First-principles data

BaErCuSe3 [Cmcm] was studied in r2SCAN+rVV10, where its shear modulus G equals 30.8 GPa, its Young's modulus equals 78.0 GPa, its Poisson's ratio σ equals 0.26, its D_calc equals 6.69 g/cc, its bulk modulus (K) equals 54.7 GPa and its elastic anisotropy index Aᵁ equals 0.84.
Within r2SCAN, YSc3Ni4 [R-3m] is found to have a shear modulus G of 34.9 GPa, a Young's modulus of 93.3 GPa, a Poisson's ratio σ of 0.34, a D_calc of 5.75 g/cc, a bulk modulus (K) of 88.2 GPa and an elastic anisotropy index Aᵁ of 2.2.
Within r2SCAN, Pt2AgZn [P4/mmm] is found to have a shear modulus G of 56.5 GPa, a Young's modulus of 153 GPa, a Poisson's ratio σ of 0.36, a D_calc of 15.4 g/cc, a bulk modulus (K) of 180 GPa and an elastic anisotropy index Aᵁ of 0.83.
Ti4Fe2As3 [Amm2] was studied in r2SCAN, where its shear modulus G equals 85.7 GPa, its Young's modulus equals 216 GPa, its Poisson's ratio σ equals 0.26, its D_calc equals 6.65 g/cc, its bulk modulus (K) equals 148 GPa and its elastic anisotropy index Aᵁ equals 0.18.
CsHoCoSe3 [Cmcm] was studied in r2SCAN+rVV10, where its shear modulus G equals 18.9 GPa, its Young's modulus equals 46.9 GPa, its Poisson's ratio σ equals 0.24, its D_calc equals 5.69 g/cc, its bulk modulus (K) equals 28.9 GPa and its elastic anisotropy index Aᵁ equals 0.96.
Ca2ZnSi2O7 [P-421m] was studied in r2SCAN, where its shear modulus G equals 39.7 GPa, its Young's modulus equals 105 GPa, its Poisson's ratio σ equals 0.32, its D_calc equals 3.42 g/cc, its bulk modulus (K) equals 99.8 GPa and its elastic anisotropy index Aᵁ equals 0.67. In experiments on it, the density is 3.357 g/cm³ (hardystonite, X-ray).
Within r2SCAN, CaBe2Ge2-type NdIr2Si2 is found to have a shear modulus G of 73.1 GPa, a Young's modulus of 194 GPa, a Poisson's ratio σ of 0.33, a D_calc of 11.3 g/cc, a bulk modulus (K) of 186 GPa and an elastic anisotropy index Aᵁ of 0.08.
Tb2Mo3Si4 [P21/c] was studied in r2SCAN, where its shear modulus G equals 105 GPa, its Young's modulus equals 259 GPa, its Poisson's ratio σ equals 0.24, its D_calc equals 7.88 g/cc, its bulk modulus (K) equals 164 GPa and its elastic anisotropy index Aᵁ equals 0.08.
Within r2SCAN+U, Sr2FeAs2O6 [C2/m] is found to have a shear modulus G of 32.9 GPa, a Young's modulus of 83.8 GPa, a Poisson's ratio σ of 0.27, a D_calc of 5.04 g/cc, a bulk modulus (K) of 58.5 GPa and an elastic anisotropy index Aᵁ of 2.8.
Sr3Ir2In3 [Cmcm] was studied in r2SCAN, where its shear modulus G equals 18.3 GPa, its Young's modulus equals 49.2 GPa, its Poisson's ratio σ equals 0.34, its D_calc equals 7.55 g/cc, its bulk modulus (K) equals 50.4 GPa and its elastic anisotropy index Aᵁ equals 0.41.
CoSnS [P21/c] was studied in r2SCAN, where its shear modulus G equals 84.0 GPa, its Young's modulus equals 204 GPa, its Poisson's ratio σ equals 0.21, its D_calc equals 7.03 g/cc, its bulk modulus (K) equals 119 GPa and its elastic anisotropy index Aᵁ equals 0.38.
Within r2SCAN, VCuZn [I4mm] is found to have a shear modulus G of 65.5 GPa, a Young's modulus of 168 GPa, a Poisson's ratio σ of 0.28, a D_calc of 7.62 g/cc, a bulk modulus (K) of 127 GPa and an elastic anisotropy index Aᵁ of 1.5.